{"formula": "(010) orthorhombic Ti5Os surface", "sg": "Cmmm, No. 65", "xc": "r2SCAN", "WF [eV]": 4.34}
{"formula": "tetragonal ordered HgSn0.5Si0.5As2", "sg": "I-4, No. 82", "xc": "r2SCAN", "remark": "only rough, in a semimetal", "second-highest principal plasma energy divided by the highest": 0.75}
{"formula": "rhombohedral ordered Cd0.8Zn0.2Se", "sg": "R3m, No. 160", "xc": "r²SCAN's bands fitted to HSE06's (with spin-orbit coupling)", "signed HSE06+SOC energy gap of the underlying bands (negative = overlap) [eV]": 1.44}
{"formula": "monoclinic In2Te3", "sg": "Cc, No. 9", "case": "wavelength: 405, thickness: 500, diameter: 20, bias: 1.2, gap: HSE06, bands: semilocal", "xc": "a photodiode's simulation (drift-diffusion, with HSE06's gap and AMSET on r²SCAN's bands)", "photodiode f_3dB [GHz]": 34.02, "quantum efficiency η at λ = 405 nm [%]": 100, "efficiency-bandwidth product [GHz]": 34.023, "photodiode saturation current density [A/cm²]": 4975.7}
{"formula": "(310) monoclinic BaCu2Sn2 surface", "sg": "C2/m, No. 12", "xc": "r²SCAN+rVV10", "WF [eV]": 3.40}
{"formula": "In2SbAs", "sg": "P-4m2", "case": "(100) surface", "xc": "r²SCAN+rVV10", "surface energy per unit area [J m-2]": 0.59}
{"formula": "hexagonal ZrAuGa", "sg": "P-6m2, No. 187", "xc": "r²SCAN+rVV10", "theoretical density [g/cc]": 10.80, "decomposition energy (negative if stable) [meV/atom]": -33, "E_coh per atom [eV per atom]": 4.93, "density of states at the Fermi level [per eV per atom]": 0.30}
{"formula": "Sr2TaNb4O9", "sg": "P4/mmm", "xc": "r²SCAN+rVV10", "volume per atom [Å³ per atom]": 12.9}